[TASK on r2SCAN+rVV10 geometries] Pca2_1 Hf0.5Zr0.5O2(001) ferroelectric capacitor with RuAl(110) top and bottom electrodes in short circuit, 8 ML (cation planes), ordered, CsCl-type RuAl strained in-plane to the film, sharp interfaces, single domain, cubic-fluorite reference for P, 1/2 extra H per terminal cation at the top interface, P toward the top interface (remark: the same calculation in HSE06 missed its lab check): electron barrier (interface that the polarization points away from) = 1.99 eV, electron barrier (interface that the polarization points toward) = 2.25 eV, hole barrier (interface that the polarization points away from) = 3.36 eV, hole barrier (interface that the polarization points toward) = 3.09 eV
[r2SCAN+rVV10] amorphous TiSi2O6, one CO molecule, at one cell's bottleneck, in a ring of 1 Ti, 7 Si and 8 O atoms, centred 1.7 Å from the nearest atom of the undisturbed glass, closest contact O to O 2.58 Å, at the transition state (remark: a learned potential made the glass): Bader charge of the molecule = -0.03 e, bond length in the molecule = 1.139 Å, largest displacement of an atom of the glass = 1.03 Å, strain energy of the glass = 0.36 eV
[LAK with a full core hole on r2SCAN geometries] amorphous In-Ga-Zn-O (In:Ga:Zn = 2:3:1), O atom (neighbours Zn at 1.96 Å (which has 4 O), In at 2.11 Å (5 O), In at 2.23 Å (6 O), In at 2.46 Å (5 O); 2.14 Å from the defect) at an O vacancy (charge +2; the missing O was bonded to 2 In and 1 Ga; nearest metals In at 1.7 Å, Ga at 2.1 Å, In at 2.5 Å, Ga at 2.8 Å and Zn at 3.0 Å) (remark: such values missed their lab check; a learned potential made the glass; includes a lasting rearrangement of the glass): shift of the onset of the O K-edge absorption (relative to the same atom without the defect) = -0.06 eV, shift of the centroid of the O K-edge absorption (relative to the same atom without the defect) = -0.38 eV
[r2SCAN] an O vacancy near the interface of amorphous Al2O3 on amorphous SiO2, 3.2 Å into the amorphous Al2O3 from interface 2, at a site bonded to 3 Al (remark: one site in one model; not converged with the cell's size; an unsure charge correction; a lower structure may be missing; the same calculation in HSE06 missed its lab check): transition level above valence band of amorphous Al2O3 (+2/0) = 2.85 eV
[r2SCAN] amorphous In-Ga-Zn-O (In:Ga:Zn = 4:1:1), In atom (bonded to 6 O at 2.13 to 2.30 Å), defect-free, melt-quenched sample 7 (remark: such values missed their lab check, which had only other elements; a learned potential made the glass): quadrupole coupling C_Q of ¹¹⁵In = 142 MHz, field-gradient asymmetry η = 0.71
[HSE06] Si2N2O on (001) silicon, Si atom (bonded to 1 O at 1.61 Å and 2 N at 1.65 to 1.70 Å; 2.6 Å from the defect's centre; 0.6 Å into the amorphous Si2N2O from the interface) at an O vacancy (charge +2; 2.8 Å into the amorphous Si2N2O from the interface) in a stack (remark: one small model of the interface): intrinsic-atomic-orbital (IAO) charge of Si (ground state) = 1.45 e
[PBEsol on HSE06 geometries] rutile tin dioxide, missing O atom next to a Zn substitutional on Sn, charge +1, spin 1/2, about Cs symmetry, nucleus: Sn with 6 O at 2.01 to 2.08 Å, 4.72 Å from the atom with the most spin: net spin on the atom (in its Voronoi cell) = -0.001 electrons
[B3LYP-D4/C-PCM] first intermediate in the aqueous cleavage of the Ge-Ge bond of Ge(OGeH3)(GeH3)2-GeH3 (a cluster model of germanium under its native oxide) by water, 3 further explicit waters, in pure water, associative path; at this point: adduct: Ge-Ge distance (bond to the leaving group) = 2.600 Å